{"formula": "NbC", "sg": "F-43m", "case": "(110) surface, 3.4 Å film", "xc": "DFT (PBE)", "average distance from each atom to its closest neighbor [angstrom]": 2.010, "slab thickness between the outermost nuclei [angstrom]": 1.737, "smallest interatomic separation [angstrom]": 2.010}